[r²SCAN] GaAlPSb (space group Cm): average bond length from Ga to its 4 closest atoms = 2.525 Å
[MACE-MPA-0 (machine-learned potential)] rhombohedral AuInPd2Sc4 (space group R-3m): volume per atom = 19.8 Å3/atom
[BEEF-vdW] orthorhombic GaO4V (space group Cmcm), Sn incorporated on the Ga sublattice (Sn(Ga)), substituted fraction x = 1/6: net μ_spin per cell = 0.996 μ_B, largest local magnetic moment (spin contribution) = 0.221 μ_B
[PBEsol] monoclinic BrHSTl2(100) surface (space group P21/m), 12.0 Å thin film: surface energy γ = 0.10 J/m²
[BEEF-vdW] rhombohedral Cl6LiNa2Rh (space group R3), neutral native Rh interstitial (Rh(i)), periodic cell with 30 atoms: net μ_spin per cell = 1 μ_B, largest local magnetic moment (spin contribution) = 1.406 μ_B
[HSE06] Pt3Se4 (space group I41/amd), Ni substituting for Pt (6-fold site), 1 in 12: density of states N(E) averaged over approximately E_F ± 0.4 eV = 0.246 states/eV per atom
[r2SCAN+SOC] hexagonal AgAs2AuCa2(11-20) surface (space group P-6m2), 8.8 Å thin film: ionization potential = 4.24 eV
[MACE-MPA-0 (machine-learned potential)] rhombohedral ordered Zn0.5Cd0.5SnO3 (space group R3): volume per atom = 12.3 Å3/atom
[r2SCAN+SOC] MgSc2In (space group Pmmm), (110) surface, 5.2 Å film: density of states N(E) averaged over approximately E_F ± 0.2 eV = 1.465 states/eV per atom
[r²SCAN] orthorhombic Pd3Sb2(010) surface (space group Ibam), 10.9 Å thin film: density of states N(E) averaged over approximately E_F ± 0.2 eV = 0.453 states/eV per atom
[r²SCAN] tetragonal Au3Pd12Sb (space group P4/mmm), neutral Sb-on-Pd antisite defect (Sb(Pd)) (site 1 of 5), periodic cell with 32 atoms: density of states N(E) averaged over approximately E_F ± 0.4 eV = 0.797 states/eV per atom
[EAM (force field)] rhombohedral Ag4AlCu3 (space group R3m): volume per atom = 15.3 Å3/atom
[r²SCAN] tetragonal AlCuRh14 (space group P4/mmm), neutral Cu-on-Rh antisite defect (Cu(Rh)) (site 2 of 5), periodic cell with 32 atoms: density of states N(E) averaged over approximately E_F ± 0.4 eV = 1.272 states/eV per atom
[HISS] TaW3Mo4 (space group Immm), (010) surface, 6.7 Å film: calculated E_gap = 0.00 eV
[HSE06] tetragonal Cd6S5Se (space group P-4m2), Zn incorporated on the Cd sublattice (Zn(Cd)) (site 1 of 3), substituted fraction x = 1/12 (remark: doubtful: it includes the strain energy of another functional's geometry): substitution energy E_sub = -0.29 eV
[r2SCAN+rVV10] Mg3PdGa2Al3 (space group P-62m), (10-10) surface, 17.8 Å film: density of states N(E) averaged over approximately E_F ± 0.2 eV = 0.350 states/eV per atom
[HISS] MoNi2Si2 (space group P4/mbm), (100) surface, 10.1 Å film (remark: doubtful: it includes the strain energy of another functional's geometry): surface energy γ = 2.81 J/m²
[LDA] monoclinic ordered Sn0.375Ge0.375Si0.25 (space group Pm), Sb incorporated on the Sn sublattice (Sb(Sn)) (next to 1 Ge, 1 Si and 2 Sn), substituted fraction x = 1/12 (remark: doubtful: it includes the strain energy of another functional's geometry): substitution energy E_sub = 0.21 eV
[r2SCAN+SOC] tetragonal Cu2NbZn3(110) surface (space group P4/mmm), 6.0 Å thin film (remark: doubtful: it includes the strain energy of another functional's geometry): surface energy γ = 1.74 J/m²
[PBEsol] NaBaSr3Ta3O12 (space group R-3m): volume per atom = 13.5 Å3/atom
[LDA] rhombohedral AuF6Rb (space group R-3), neutral F vacancy defect (v(F)), periodic cell with 24 atoms: net μ_spin per cell = 1 μ_B, largest local magnetic moment (spin contribution) = 0.419 μ_B
[r²SCAN] Zr4GaAl (space group P4/mcc), Zn substituting for Ga, 1 in 4: substitution energy E_sub = 1.14 eV
[HSE03] AgBa2Si, (11-20) surface slab, ~9 Å thick, indexed on the ordered crystal's axes: vacuum work function = 2.47 eV
[r2SCAN+D3(BJ)-ATM] monoclinic Al2O3(001) surface (space group P21/c), 7.5 Å thin film: ionization potential = 7.10 eV